Calculated properties

clean Mo(110) surface, inhibitor layer of butanal (bound by butanal → C4H7O* + ½ H2), 1.54 nm² surface unit cell, packing density 0.7 molecules/nm²
functional: r2SCAN+rVV10
fraction of the surface covered by the molecules' van der Waals spheres: 0.18
diameter of the widest opening: 9.4 Å
mean height of the molecules' top atoms above the surface: 4.8 Å

methylated amorphous SiO2 (a model of SiOCH), with 2.8 Si-CH3 and 1.4 OH per nm², full inhibitor layer of 1,3-diisopropylimidazol-2-ylidene (bound by IiPr + H* → C9H17N2*), 1.45 nm² cell, 0.7 molecules per nm²
functional: r2SCAN+rVV10
remark: one more molecule would fit; one patch of a glass that a learned potential made; the slab may have a lower form
fraction of the surface covered by the molecules' van der Waals spheres: 0.36
diameter of the widest opening: 7.6 Å
mean height of the molecules' top atoms above the surface: 3.5 Å

clean (100)-oriented TiN surface, inhibitor layer of benzotriazole (bound by benzotriazole → C6H4N3* + ½ H2), 1.78 nm² surface unit cell, packing density 0.6 molecules/nm²
functional: r2SCAN+rVV10
remark: its electronic state is in doubt
fraction of the surface covered by the molecules' van der Waals spheres: 0.13
diameter of the widest opening: 12.0 Å
mean height of the molecules' top atoms above the surface: 7.2 Å

bare Cu(111), inhibitor layer of N,N-dimethylaniline (bound by PhNMe2 → C8H10N* + ½ H2), 1.48 nm² cell, 0.7 molecules per nm²
functional: r2SCAN+rVV10
remark: this layer may not form
fraction of the surface covered by the molecules' van der Waals spheres: 0.34
diameter of the widest opening: 7.0 Å
mean height of the molecules' top atoms above the surface: 4.0 Å

amorphous Al2O3 with 7.2 F per nm², full inhibitor layer of (dimethylamino)trimethylsilane (bound by SiMe3(NMe2) → SiMe3(NMe2)*), 1.11 nm² cell, 0.9 molecules per nm²
functional: r2SCAN+rVV10
remark: one more molecule would fit; one patch of a glass that a learned potential made; the slab has a lower form
fraction of the surface covered by the molecules' van der Waals spheres: 0.39
diameter of the widest opening: 6.6 Å
mean height of the molecules' top atoms above the surface: 4.0 Å

amorphous MoO3 with 4.1 OH per nm² (a model of molybdenum's native oxide), inhibitor layer of butanethiol (bound by BuSH + OH* → C4H9S* + H2O), 1.46 nm² cell, 0.7 molecules per nm²
functional: r2SCAN+rVV10
remark: one patch of a glass that a learned potential made; this layer may not form
fraction of the surface covered by the molecules' van der Waals spheres: 0.24
diameter of the widest opening: 8.5 Å
mean height of the molecules' top atoms above the surface: 3.6 Å

wurtzite-type CoO(0001) surface with a bridging OH coverage of 5.7 nm⁻² (model of the native oxide of Co), inhibitor layer of acetylacetone (enol) (bound by Hacac + OH* → C5H7O2* + H2O), 1.40 nm² surface unit cell, packing density 0.7 molecules/nm²
functional: r2SCAN+rVV10
fraction of the surface covered by the molecules' van der Waals spheres: 0.22
diameter of the widest opening: 8.7 Å
mean height of the molecules' top atoms above the surface: 3.5 Å

clean Ru(0001) surface, inhibitor layer of butyl(dimethylamino)dimethylsilane (bound by SiMe2(nBu)(NMe2) → SiC8H20N* + ½ H2), 1.57 nm² surface unit cell, packing density 0.6 molecules/nm²
functional: r2SCAN+rVV10
fraction of the surface covered by the molecules' van der Waals spheres: 0.37
diameter of the widest opening: 7.8 Å
mean height of the molecules' top atoms above the surface: 5.4 Å

amorphous TiO$_2$ with 4.1 OH/nm², inhibitor layer of (dimethylamino)trimethylsilane (bound by SiMe3(NMe2) + H* → SiC3H9* + C2H7N), 1.46 nm² surface unit cell, packing density 0.7 molecules/nm²
functional: r2SCAN+rVV10
remark: one patch of a glass that a learned potential made
fraction of the surface covered by the molecules' van der Waals spheres: 0.19
diameter of the widest opening: 9.1 Å
mean height of the molecules' top atoms above the surface: 2.7 Å

amorphous HfO$_2$ with 6.7 × 10¹⁴ F atoms/cm², inhibitor layer of aniline (bound by aniline → aniline*), 1.19 nm² surface unit cell, packing density 0.8 molecules/nm²
functional: r2SCAN+rVV10
remark: one patch of a glass that a learned potential made; the slab has a lower form
fraction of the surface covered by the molecules' van der Waals spheres: 0.30
diameter of the widest opening: 8.0 Å
mean height of the molecules' top atoms above the surface: 3.8 Å

clean W(110) surface, inhibitor layer of benzotriazole (bound by benzotriazole → C6H5N3*), 1.48 nm² surface unit cell, packing density 0.7 molecules/nm²
functional: r2SCAN+rVV10
remark: sensitive to the site
fraction of the surface covered by the molecules' van der Waals spheres: 0.30
diameter of the widest opening: 7.4 Å
mean height of the molecules' top atoms above the surface: 2.9 Å

H-capped silicon (100)-(2×1) surface, one H on each atom of the dimers, inhibitor layer of ethanol (bound by EtOH → C2H5O* + H*, opening a bond of the surface), 1.18 nm² surface unit cell, packing density 0.8 molecules/nm²
functional: r2SCAN+rVV10
remark: this layer may not form
fraction of the surface covered by the molecules' van der Waals spheres: 0.16
diameter of the widest opening: 9.7 Å
mean height of the molecules' top atoms above the surface: 4.6 Å

a-Si$_3$N$_4$ slab terminated by NH$_2$ (4.3 nm⁻²) and NH (4.3 nm⁻²), inhibitor layer of methanesulfonic acid (bound by MeSO3H + NH2* → CH3SO3* + NH3), 1.16 nm² surface unit cell, packing density 0.9 molecules/nm²
functional: r2SCAN+rVV10
remark: one patch of a glass that a learned potential made; the slab has a lower form
fraction of the surface covered by the molecules' van der Waals spheres: 0.19
diameter of the widest opening: 9.3 Å
mean height of the molecules' top atoms above the surface: 2.6 Å